Calculated properties

monoclinic VPtTe4 (P2/m), -0.75% axial strain in the [001] direction / PBE+D3(BJ) / calculated band-gap energy 0.00 eV
rhombohedral Mn2NF (R-3m) / HSEsol (remark: not the ground state) / largest local spin magnetic moment μ_spin 3.609 Bohr magnetons
ZrNi3 (Pm-3m) / EAM (force field) / G_Hill 55.51 GPa / isotropic Young's modulus in the Voigt–Reuss–Hill (VRH) scheme 146.4 GPa / elastic stiffness coefficient c11 177.5 GPa / elastic stiffness coefficient c12 112.5 GPa / elastic stiffness coefficient c44 79.45 GPa / ν (Hill average) 0.318
trigonal HgCdSe2 (P3m1), +3% shear, axes [1-100] and [0001] / PET-OMAD-S+D3(BJ) (machine-learned potential) (remark: without LO-TO splitting) / maximum zone-center phonon frequency (no LO-TO splitting) 192 cm^-1
BiSbTe3, freestanding sheet, biaxial strain ε_∥ = +4.5% / PBE / total energy per atom referenced to zero strain 29.13 meV per atom / mean normal membrane stress (tension positive) 2.710 N/m
θ-TaN (P-6m2), +3% biaxial strain in the (0001) plane / PBE / strain along the (0001) plane normal -0.978 %
WO2 (P63/mmc) / r²SCAN+rVV10 / G_Hill 68.85 GPa / isotropic Young's modulus in the Voigt–Reuss–Hill (VRH) scheme 173.5 GPa / elastic stiffness coefficient c11 573.2 GPa / elastic stiffness coefficient c12 193.9 GPa / elastic stiffness coefficient c13 13.65 GPa
monoclinic Mg5ZnO6 (C2/m), ε_biax = +1% in the (001) plane / PBE / distance from zinc to the furthest atom in its first coordination sphere 2.178 Å / strain along the (001) plane normal -0.455 %
trigonal Ga4TeSe2S (P3m1) / r²SCAN+D3(BJ) / harmonic mean of the directional hole effective masses 0.281 m₀
orthorhombic NaMn2F7 (Cmmm) / PBE+U / largest local spin magnetic moment μ_spin 3.850 Bohr magnetons
monoclinic Sc2SnSiO7 (Cm) / SevenNet-l3i5 (machine-learned potential) / G_Hill 48.11 GPa / isotropic Young's modulus in the Voigt–Reuss–Hill (VRH) scheme 127.0 GPa / ν (Hill average) 0.320 / longitudinal wave speed c_L in a polycrystal 6.778 km/s / transverse elastic wave velocity in the polycrystal 3.488 km/s / θ_D from elastic constants 490.7 K
orthorhombic YFeB2 (Pnma) / PBE / net magnetic moment μ 0.25 μB per atom
CaCuAlSb2 (P3m1) / r2SCAN / calculated band-gap energy 0.00 eV
orthorhombic CoNiGeSi (Pmn2_1), +2.4% axial strain in the [010] direction / PBEsol / electronic DOS in a window of about ±0.2 eV centered on the Fermi energy 0.367 states/eV per atom
rhombohedral Sb3As (R-3m), ε_biax = +1.5% in the (0001) plane / PET-OMAD-S (machine-learned potential) / lowest Γ-point phonon frequency excluding acoustic modes (imaginary reported as negative) 54.22 cm^-1
orthorhombic LiLaVAs2 (Pmmm), ε_biax = +2.4% in the (100) plane / PBEsol / cell volume per atom 19.8 Å3/atom
orthorhombic Ir4CoCu4Al7 (Cmm2), ε_biax = -0.75% in the (100) plane / LDA / distance from aluminum to the furthest atom in its first coordination sphere 3.106 Å / strain along the (100) plane normal 0.583 %
rhombohedral perovskite KNbO3 / SCAN / electron effective mass m* 0.82 m₀
CoNi3Si4 (Pm), on the lattice of CoNi3Ge4 / PBEsol / average nearest-neighbor distance ⟨d_NN⟩ 2.317 Å / average distance from the Si site to its first coordination shell 2.449 Å
orthorhombic CoPdB (Fdd2) / PBE / largest local spin magnetic moment μ_spin 0.000 Bohr magnetons
Cs3NbO8 (I-42m) / PBEsol / cell volume per atom 18.5 Å3/atom
cubic Li3TaTe4 (Pm-3m) / PBEsol / E_form 0.42 eV atom⁻¹
rhombohedral InGaZnO4 (R3m), ε_biax = +1.6% in the (0001) plane / PBE / strain along the (0001) plane normal -1.522 %
rhombohedral Y2Sc3N5 (R-3m), ε_biax = -1.5% in the (0001) plane / PBE / lattice parameter along the a axis 3.260 Å / c 40.76 Å / density 5.083 g/cm^3 / average nearest-neighbor distance ⟨d_NN⟩ 2.312 Å / shortest N nearest-neighbour distance 2.282 Å / distance from nitrogen to the furthest atom in its first coordination sphere 2.381 Å